compound  case  functional  remark  result
unsupported (011) nanosheet comprising 8 cationic layers of m-Hf$_{0.5}$Zr$_{0.5}$O$_2$ (P21/c)  Hf and Zr in alternate planes, at +1.5% biaxial strain, bare  r2SCAN+rVV10  not checked against measurements  interplanar spacing of cation planes 1 and 2, indexed from the surface with the higher vacuum energy level 1.221 Å; interplanar spacing of cation planes 2 and 3, indexed from the surface with the higher vacuum energy level 2.286 Å; interplanar spacing of cation planes 3 and 4, indexed from the surface with the higher vacuum energy level 1.444 Å; interplanar spacing of cation planes 4 and 5, indexed from the surface with the higher vacuum energy level 2.184 Å; interplanar spacing of cation planes 5 and 6, indexed from the surface with the higher vacuum energy level 1.445 Å; interplanar spacing of cation planes 6 and 7, indexed from the surface with the higher vacuum energy level 2.300 Å
free-standing HfO$_2$ slab (parent phase: tetragonal P42/nmc, orientation: (100), cation layers: 8)  indexed on a 3.6 × 3.6 × 5.2 Å cell, with 1 × (O replaced by 2 F) on each face per 37 Å² cell  r2SCAN+rVV10  not checked against measurements; it may have no barrier to the lower form; only metastable  interplanar spacing of cation planes 1 and 2, indexed from the surface with the higher vacuum energy level 1.622 Å; interplanar spacing of cation planes 2 and 3, indexed from the surface with the higher vacuum energy level 1.863 Å; interplanar spacing of cation planes 3 and 4, indexed from the surface with the higher vacuum energy level 1.748 Å; interplanar spacing of cation planes 4 and 5, indexed from the surface with the higher vacuum energy level 1.862 Å; interplanar spacing of cation planes 5 and 6, indexed from the surface with the higher vacuum energy level 1.652 Å; interplanar spacing of cation planes 6 and 7, indexed from the surface with the higher vacuum energy level 2.087 Å
unsupported (010) nanosheet comprising 6 cationic layers of m-ZrO$_2$ (P21/c)  with 1 × (O replaced by NH) on each face per 27 Å² cell  r2SCAN+rVV10  not checked against measurements  distance between cation planes 1 and 2, counting inward from the surface (average of top and bottom faces) 2.396 Å; distance between cation planes 2 and 3, counting inward from the surface (average of top and bottom faces) 2.662 Å; distance between cation planes 3 and 4, counting inward from the surface (average of top and bottom faces) 2.599 Å